DFT results

Formula; Space group; System; Method; Remark; Result
Sc2BiSbTe6; Pm; atomically thin sheet, 2 ML; r2SCAN+rVV10; doubtful; electron affinity 5.91 eV
Pb3SSe2; P2_1/m; neutral V_{Se} defect (site 2 of 2), 24-atom simulation cell, with respect to the elemental phases; r²SCAN; -; formation energy 2.58 eV
MgCdZnSe3; Cm; In substituting for Zn, 1 in 6; HSE; -; "theoretical widest gap near the Fermi level 1.978 eV; theoretical gap between filled and empty levels 0.000 eV"
In5PAs4; Imm2; -; GGA-PBEsol; -; volume 27.5 Å³/atom
TaNb2As; I-4; -; GGA-PBEsol; -; "elastic constant C33 330.7 GPa; elastic constant C44 73.97 GPa; Poisson's ratio (Hill average) 0.332; longitudinal speed of sound in a polycrystal 5.353 km/s; transverse speed of sound in a polycrystal 2.683 km/s; elastic Debye temperature 348.9 K"
BaHfSe3; Cmcm; (001) surface, 13.0 Å film; HISS; doubtful: it includes the strain energy of another functional's geometry; surface energy 0.40 J/m2
Ba3RhC3N3(0001) surface; P6_3/m; 5.7 Å thick; optPBE-vdW; doubtful: it includes the strain energy of another functional's geometry; surface energy 0.61 J/m2
Cs2MgSnS4; I-42m; -; r²SCAN; -; "lattice constant a 8.411 Å; lattice constant c 6.838 Å; density 3.687 g/cm³; mean distance to the nearest neighbour 2.685 Å; mean distance from Cs to its 10 nearest neighbours 3.588 Å"
CaLa2Cu2O6; I4/mmm; (101) surface, 3.7 Å film; HSEsol; -; density of states within about 0.2 eV of the Fermi level 0.213 states/eV per atom
Sc2Ir; Fd-3m; W substituting for Sc (6-fold site), 1 in 16; LDA; doubtful: it includes the strain energy of another functional's geometry; substitution energy 1.22 eV
CsInBr2(001) surface; C2/c; 6.7 Å thick; mTASK; -; ionization energy 4.55 eV
Ca2Ga7Ge; P-4m2; neutral V_{Ca} defect, 30-atom host supercell; r²SCAN; -; density of states within about 0.4 eV of the Fermi level 0.241 states/eV per atom
Ti3AuAl2; Cmmm; -; EAM (force field); -; bulk modulus 79 GPa
Au5CuSn6; P-31m; (10-10) surface, 12.9 Å film; HSE; doubtful: it includes the strain energy of another functional's geometry; surface energy 0.68 J/m2
HgZn3S4; R3m; neutral V_{S} defect (site 4 of 8), 48-atom simulation cell, with respect to the elemental phases; GGA-PBEsol; -; formation energy 3.78 eV
Y3InO6; R-3; Hg_{In} defect (site 2 of 2), 1 in every 4 substituted; r²SCAN; -; "lattice constant a 9.549 Å; lattice constant c 11.10 Å; mean distance from the doped site to its 6 nearest neighbours 2.310 Å; change in volume per atom 0.948 %"
Ra2SrPo3(10-10) surface; P-3m1; 4.4 Å thick; GGA-PBEsol; -; surface energy 0.61 J/m2
Cs3ReO4; Imm2; F_{O} defect (5-fold site), 1 in every 16 substituted; GGA-PBEsol; -; "net spin moment of the cell 1 μB; largest spin moment on one atom 0.409 μB"
FePt4Ni3(100) surface; I4/mmm; 7.6 Å thick; r²SCAN; -; work function 5.12 eV
RbScTl2Cl6; R3; Ni_{Tl} defect (site 1 of 2), 1 in every 6 substituted; r²SCAN; -; "mean distance from the doped site to its 6 nearest neighbours 3.034 Å; change in volume per atom -5.016 %"
Cd5Se3Te2(100) surface; I-4m2; 4.4 Å thick; r²SCAN; -; surface energy 0.27 J/m2
ZrTi2Ru3(110) surface; P4/mmm; 8.8 Å thick; GAM; -; work function 4.20 eV
Mn2GeI6; P-31m; atomically thin sheet, 2 ML; LDA; not the ground state; net magnetic moment 1.11 μB/atom
HfGeTe; -; (100) film, about 10 Å thick, with Si for the outermost Ge; HSEsol+SOC; -; theoretical band gap 0.00 eV